{"compound": "BaZnGeS4", "space_group": "P21/m", "method": "r²SCAN", "formation energy from the elements [eV atom⁻¹]": -1.13}
{"compound": "FeCu7", "space_group": "Fm-3m, cubic", "system": "on the lattice of FeIr7", "method": "r²SCAN", "DOS near EF (about ±0.2 eV) [states/eV per atom]": 0.905, "spin polarization P close to the Fermi level [%]": -63.39, "highest spin magnetic moment among all atomic sites [μB]": 3.213}
{"compound": "CdCrF6", "space_group": "R-3, rhombohedral", "system": "on the lattice of CdMoF6", "method": "HSE06", "magnetic moment [μ_B/atom]": 0.25}
{"compound": "BaZrO3", "space_group": "I4/mcm, tetragonal", "method": "AM05", "remark": "doubtful", "mh* (harmonic average over directions) [m_0]": 5.345}
{"compound": "Ti2W2Cu3", "space_group": "P3m1, trigonal", "method": "WC", "remark": "doubtful: it includes the strain energy of another functional's geometry", "formation energy from the elements [eV atom⁻¹]": 0.05}
{"compound": "CdAl2O4", "space_group": "P-42m, tetragonal", "method": "WC", "calculated Eg [eV]": 2.36}
{"compound": "Au5BiS4", "space_group": "P-1, triclinic", "method": "PET-OMat-S (machine-learned potential)", "remark": "without LO-TO splitting", "top zone-centre optical mode [cm^-1]": 340}
{"compound": "CBr4 phase II", "method": "PET-OMAD-S+D3(BJ) (machine-learned potential)", "wavenumber of the lowest-lying optical phonon at the Brillouin zone centre (negative if imaginary) [cm^-1]": 11.52}